First-principles data

With PET-MAD-S 1.6 (machine-learned potential), we obtain for A15 Mo₃Sn [Pm3̄n] a mean atomic volume of 16.5 Å3/atom.

Calculations on Mg₅ZnO₆ [P3̄m1] with r²SCAN yield a lattice parameter a of 2.977 Å, a unit-cell parameter c of 14.57 Å, a ρ_calc of 4.200 g/cc, an average nearest-neighbor distance ⟨dNN⟩ of 2.099 Å, a shortest Zn–neighbor distance in the first coordination shell of 2.134 Å and a longest Zn bond length in the first coordination shell of 2.134 Å.

Calculations on Ba₂SrAs₂ [P3̄m1] with vdW-DF2 yield a minimum optical phonon frequency ω_min at the Γ point (imaginary modes negative) of 65.02 cm⁻¹.

Calculations on NiAlIn [F4̄3m] with r²SCAN yield a mean atomic volume of 17.2 Å3/atom.

Calculations on Na2CuAsS4 [I-42m] with HSE yield a calculated E_gap of 2.08 eV.

With r²SCAN, we obtain for Mg₃Cu₂In [P4/mmm] (cell parameters taken from Mg₃Au₂In) a minimum optical phonon frequency ω_min at the Γ point (imaginary modes negative) of 63.74 cm⁻¹.

Calculations on Hf3TiO8 [C2/m] (-0.8% biaxial strain in the (001) plane) with HSE06+BSE yield a ground-state direct-exciton binding energy of 0.501 eV and a refractive index at 589 nm including excitonic effects of 2.303.

Calculations on Mg2ZnO3 [I4/mmm] with evGW0@PBEsol yield a calculated E_gap of 4.85 eV.